Calculated properties

Q: What does r2SCAN with semicore states give for an In atom (bonded to 5 O at 2.12 to 2.25 Å) in a-InZnO (In:Zn = 2:1) (defect-free, quenched sample 4) (remark: such values missed their lab check, which had only other elements; a learned potential made the glass)?
A: The quadrupole coupling C_Q of ¹¹⁵In is 203 MHz.

Q: What does LAK on r2SCAN geometries give for an In atom (bonded to 6 O; 3.50 Å from the defect) at interstitial H (charge -1; as H on metal; nearest metals In at 1.9 Å, In at 2.1 Å, Ga at 2.3 Å, Ga at 2.6 Å and In at 2.8 Å) in amorphous In-Ga-Zn oxide (In:Ga:Zn = 10:1:1) (remark: such values missed their lab check, which had only other elements; a learned potential made the glass; usually not the lowest form at this charge)?
A: The quadrupole coupling C_Q of ¹¹⁵In is 109 MHz.

Task: estimate the HSE06 on r2SCAN geometries result for an In atom (bonded to 5 O; 3.03 Å from the defect) at an O vacancy (charge 0; the missing O was bonded to 1 In and 2 Zn; nearest metals Zn at 1.6 Å, Zn at 1.6 Å, In at 2.1 Å, Zn at 2.8 Å and In at 3.0 Å) in amorphous In-Ga-Zn oxide (In:Ga:Zn = 1:1:2) (remark: such values missed their lab check, which had only other elements; a learned potential made the glass).
Answer: quadrupole coupling C_Q of ¹¹⁵In 204 MHz

Q: What does LAK on r2SCAN geometries give for an In atom (bonded to 6 O; 2.60 Å from the defect) at interstitial H (charge +1; as a hydroxyl; nearest metals In at 2.6 Å, Ga at 2.7 Å, In at 2.7 Å, In at 2.9 Å and In at 3.0 Å) in amorphous In-Ga-Zn-O (In:Ga:Zn = 3:1:1) (remark: such values missed their lab check, which had only other elements; a learned potential made the glass)?
A: The quadrupole coupling C_Q of ¹¹⁵In is -178 MHz.

Q: What does DFT (r2SCAN) give for an In atom (bonded to 5 O; 3.09 Å from the defect) at interstitial H (charge -1; as H on metal; nearest metals In at 1.7 Å, In at 3.1 Å, In at 3.1 Å, In at 3.2 Å and In at 3.5 Å) in amorphous In2O3 (remark: such values missed their lab check, which had only other elements; a learned potential made the glass; usually not the lowest form at this charge; includes a lasting rearrangement of the glass)?
A: The quadrupole coupling C_Q of ¹¹⁵In is -127 MHz and the field-gradient asymmetry η is 0.75.

Task: estimate the LAK on r2SCAN geometries result for an In atom (bonded to 5 O; to 6 O without the defect; 2.45 Å from the defect) at an O vacancy holding one H (charge +1; as H on metal; the missing O was bonded to 2 In and 1 Ga; nearest metals In at 1.9 Å, Ga at 2.0 Å, In at 2.5 Å, In at 3.4 Å and In at 3.4 Å) in a-InGaO (In:Ga = 2:1) (remark: such values missed their lab check, which had only other elements; a learned potential made the glass).
Answer: quadrupole coupling C_Q of ¹¹⁵In 291 MHz

Task: estimate the r2SCAN with semicore states result for an In atom (bonded to 6 O at 2.10 to 2.31 Å) in a-InGaO (In:Ga = 1:5) (defect-free, quenched sample 6) (remark: such values missed their lab check, which had only other elements; a learned potential made the glass; the sign means little, as η is near 1).
Answer: quadrupole coupling C_Q of ¹¹⁵In -176 MHz

Task: estimate the HSE06 on r2SCAN geometries result for an In atom (bonded to 5 O; 3.89 Å from the defect) at an O vacancy with one H 3.8 Å away (charge -1; as H on metal; the missing O was bonded to 1 Ga and 2 Zn; the metals nearest to the vacant site are In at 1.6 Å, In at 1.8 Å, Zn at 1.9 Å, Zn at 3.5 Å and In at 3.6 Å) in amorphous In-Ga-Zn-O (In:Ga:Zn = 5:1:3) (remark: such values missed their lab check, which had only other elements; a learned potential made the glass; it may ionize in a larger cell; metals trap two of the electrons, and in HSE06 such forms are almost never as stable as charge +1).
Answer: quadrupole coupling C_Q of ¹¹⁵In -202 MHz

Q: What does DFT (r2SCAN) give for an In atom (with a share of the trapped electrons; neighbours O at 2.07, 2.17, 2.20 and 2.27 Å; nearest metal In at 2.79 Å; 2.82 Å from the defect) at interstitial H (charge -1; as a hydroxyl; nearest metals Ga at 2.4 Å, In at 2.8 Å, In at 3.0 Å, In at 3.2 Å and Ga at 3.2 Å) in amorphous In-Ga-Zn-O (In:Ga:Zn = 3:2:1) (remark: such values missed their lab check, which had only other elements; a learned potential made the glass; it may ionize in a larger cell; metals trap two of the electrons, and in HSE06 such forms are almost never as stable as charge +1; includes a lasting rearrangement of the glass; the sign means little, as η is near 1)?
A: The quadrupole coupling C_Q of ¹¹⁵In is -342 MHz and the field-gradient asymmetry η is 0.97.

Q: What does HSE06 on r2SCAN geometries give for an In atom (bonded to 4 O; 3.79 Å from the defect) at an O vacancy holding two H (charge +2; as one H on metal and a hydroxyl; the missing O was bonded to 3 In and 1 Zn; nearest metals Zn at 1.8 Å, In at 2.2 Å, In at 2.3 Å, In at 2.8 Å and In at 3.0 Å) in a-InZnO (In:Zn = 1:1) (remark: such values missed their lab check, which had only other elements; a learned potential made the glass)?
A: The quadrupole coupling C_Q of ¹¹⁵In is 333 MHz.

Q: What does HSE06 on r2SCAN geometries give for an In atom (bonded to 5 O; 2.69 Å from the defect) at interstitial H (charge -1; as a hydroxyl; nearest metals In at 2.6 Å, In at 2.6 Å, In at 2.7 Å, Zn at 2.9 Å and In at 2.9 Å) in a-InZnO (In:Zn = 5:1) (remark: such values missed their lab check, which had only other elements; a learned potential made the glass; it may ionize in a larger cell; metals trap two of the electrons, and in HSE06 such forms are almost never as stable as charge +1; includes a lasting rearrangement of the glass)?
A: The quadrupole coupling C_Q of ¹¹⁵In is 122 MHz.

Q: What does HSE06 on r2SCAN geometries give for an In atom (neighbours O at 2.08, 2.16, 2.20 and 2.29 Å; H at 1.79 Å; nearest metal In at 3.01 Å; 1.79 Å from the defect) at an O vacancy holding two H (charge 0; as two H on metals; the missing O was bonded to 4 In; nearest metals In at 2.1 Å, In at 2.2 Å, In at 2.5 Å, In at 2.5 Å and Ga at 3.6 Å) in amorphous In-Ga-Zn-O (In:Ga:Zn = 3:1:2) (remark: such values missed their lab check, which had only other elements; a learned potential made the glass)?
A: The quadrupole coupling C_Q of ¹¹⁵In is -238 MHz and the field-gradient asymmetry η is 0.70.

Task: estimate the HSE06 on r2SCAN geometries result for an In atom (bonded to 6 O; 3.61 Å from the defect) at an O vacancy with two H 4.1 and 4.2 Å away (charge 0; as two H on metals; the missing O was bonded to 4 In; the metals nearest to the vacant site are In at 2.3 Å, In at 2.6 Å, In at 2.6 Å, In at 2.8 Å and Zn at 3.0 Å) in a-InZnO (In:Zn = 1:2) (remark: such values missed their lab check, which had only other elements; a learned potential made the glass).
Answer: quadrupole coupling C_Q of ¹¹⁵In -235 MHz

Task: estimate the DFT (r2SCAN) result for an In atom (with a share of the trapped electrons; neighbours O at 2.27, 2.31 and 2.37 Å; nearest metal Zn at 3.00 Å; 2.82 Å from the defect) at interstitial H (charge -1; as a hydroxyl; nearest metals Ga at 2.3 Å, Zn at 2.4 Å, Zn at 2.5 Å, Zn at 2.6 Å and In at 2.6 Å) in amorphous InGaZnO<sub>4</sub> cooled from the melt at 3 K/ps (remark: such values missed their lab check, which had only other elements; a learned potential made the glass; it may ionize in a larger cell; metals trap two of the electrons, and in HSE06 such forms are almost never as stable as charge +1).
Answer: quadrupole coupling C_Q of ¹¹⁵In 183 MHz and field-gradient asymmetry η 0.56

Q: What does HSE06 on r2SCAN geometries give for an In atom (bonded to 5 O; to 6 O without the defect; 3.34 Å from the defect) at an O vacancy (charge +2; the missing O was bonded to 3 In and 1 Ga; nearest metals In at 2.2 Å, In at 2.3 Å, In at 2.5 Å, Ga at 2.6 Å and Ga at 3.1 Å) in amorphous In-Ga-Zn oxide (In:Ga:Zn = 2:1:3) (remark: such values missed their lab check, which had only other elements; a learned potential made the glass; the sign means little, as η is near 1)?
A: The quadrupole coupling C_Q of ¹¹⁵In is -211 MHz.

Task: estimate the LAK on r2SCAN geometries result for an In atom (bonded to 5 O at 2.01 to 2.22 Å) in amorphous In-Ga-Zn-O (In:Ga:Zn = 5:1:6) (defect-free, quenched sample 5) (remark: such values missed their lab check, which had only other elements; a learned potential made the glass).
Answer: quadrupole coupling C_Q of ¹¹⁵In 210 MHz

Q: What does LAK on r2SCAN geometries give for an In atom (bonded to 6 O; 2.96 Å from the defect) at an O vacancy (charge +2; the missing O was bonded to 1 In and 2 Ga; nearest metals Ga at 1.9 Å, Ga at 2.3 Å, In at 2.5 Å, In at 3.0 Å and Ga at 3.2 Å) in amorphous In-Ga-Zn-O (In:Ga:Zn = 2:3:1) (remark: such values missed their lab check, which had only other elements; a learned potential made the glass)?
A: The quadrupole coupling C_Q of ¹¹⁵In is -186 MHz.

Task: estimate the r2SCAN with semicore states result for an In atom (bonded to 5 O at 2.04 to 2.24 Å) in a-InGaO (In:Ga = 1:1) (defect-free, quenched sample 6) (remark: such values missed their lab check, which had only other elements; a learned potential made the glass).
Answer: quadrupole coupling C_Q of ¹¹⁵In 338 MHz

Q: What does LAK on r2SCAN geometries give for an In atom (bonded to 5 O; 2.81 Å from the defect) at interstitial H (charge +1; as a hydroxyl; nearest metals Ga at 2.7 Å, In at 2.7 Å, In at 2.8 Å, In at 2.9 Å and In at 3.0 Å) in amorphous In-Ga-Zn-O (In:Ga:Zn = 4:1:1) (remark: such values missed their lab check, which had only other elements; a learned potential made the glass; includes a lasting rearrangement of the glass; the sign means little, as η is near 1)?
A: The quadrupole coupling C_Q of ¹¹⁵In is 204 MHz.

Task: estimate the r2SCAN with semicore states result for an In atom (bonded to 5 O at 2.13 to 2.18 Å) in a-InZnO (In:Zn = 1:5) (defect-free, quenched sample 4) (remark: such values missed their lab check, which had only other elements; a learned potential made the glass).
Answer: quadrupole coupling C_Q of ¹¹⁵In 185 MHz

Q: What does r2SCAN with semicore states give for an In atom (bonded to 5 O at 2.04 to 2.18 Å) in amorphous In-Ga-Zn-O (In:Ga:Zn = 1:3:2) (defect-free, quenched sample 8) (remark: such values missed their lab check, which had only other elements; a learned potential made the glass)?
A: The quadrupole coupling C_Q of ¹¹⁵In is -145 MHz.

Q: What does DFT (r2SCAN) give for an In atom (with a share of the trapped electrons; neighbours O at 2.14, 2.16, 2.17 and 2.22 Å; nearest metal In at 2.93 Å; 1.98 Å from the defect) at an O vacancy (charge 0; the missing O was bonded to 2 In and 1 Zn; nearest metals In at 2.0 Å, In at 2.1 Å, Zn at 2.6 Å, Zn at 2.8 Å and Zn at 3.4 Å) in a-InZnO (In:Zn = 1:3) (remark: such values missed their lab check, which had only other elements; a learned potential made the glass; it may ionize in a larger cell)?
A: The quadrupole coupling C_Q of ¹¹⁵In is 155 MHz and the field-gradient asymmetry η is 0.78.

Q: What does LAK on r2SCAN geometries give for an In atom (bonded to 4 O and 1 H; to 5 O without the defect; 2.12 Å from the defect) at an O vacancy holding one H (charge +1; as H on metal; the missing O was bonded to 2 In and 2 Ga; nearest metals Ga at 1.9 Å, In at 2.1 Å, In at 2.3 Å, Ga at 2.5 Å and Ga at 3.7 Å) in a-InGaO (In:Ga = 1:2) (remark: such values missed their lab check, which had only other elements; a learned potential made the glass; the structure isn't a minimum in HSE06)?
A: The quadrupole coupling C_Q of ¹¹⁵In is 277 MHz.

Task: estimate the r2SCAN with semicore states result for an In atom (bonded to 5 O at 2.03 to 2.18 Å) in amorphous In-Ga-Zn-O (In:Ga:Zn = 1:4:1) (defect-free, quenched sample 6) (remark: such values missed their lab check, which had only other elements; a learned potential made the glass).
Answer: quadrupole coupling C_Q of ¹¹⁵In 146 MHz